Computed values

According to PET-OMat-S (machine-learned potential), Sc<sub>3</sub>InAlN<sub>5</sub> (space group C2/c) has a formation energy from the elements of -1.31 eV per atom. According to LDA, PbZrCSe (space group R3m) has a formation energy from the elements of 0.07 eV per atom. According to revPBE, NiMo (space group P4/mmm) has a formation energy from the elements of 0.01 eV per atom. According to r²SCAN+D3(BJ), BiSbSTe<sub>2</sub> (space group R3m) has a formation energy from the elements of -0.23 eV per atom. At the LAK level, YCuAl (space group P-62m) (remark: doubtful: it includes the strain energy of another functional's geometry) shows a formation energy from the elements of -0.44 eV per atom. At the vdW-DF-C09 level, Cs2ZrF4Cl2 (space group P4/mmm) (remark: doubtful: it includes the strain energy of another functional's geometry) shows a formation energy from the elements of -2.86 eV per atom. According to PET-OMat-S (machine-learned potential), EuTe (space group Fm-3m) has a formation energy from the elements of -1.72 eV per atom. Experimentally, it has a formation enthalpy of -389.9 kJ/mol, or -2.021 eV/atom. According to GGA-PBE, SrPbTi<sub>2</sub>O<sub>6</sub> (space group I-42m) has a formation energy from the elements of -2.70 eV per atom.